Computed values

Compound, Symmetry, System, Method, Remark, Result
tetragonal LaCoSi, "P4/nmm, no. 129", -, vdW-DF-C09, doubtful: it includes the strain energy of another functional's geometry, ΔH_f -0.69 eV per atom
trigonal HgZnO₂, "P3m1, no. 156", "N substitutional on O (4-fold site), 1 out of 18", WC, doubtful: it includes the strain energy of another functional's geometry, energy of substitution 3.45 eV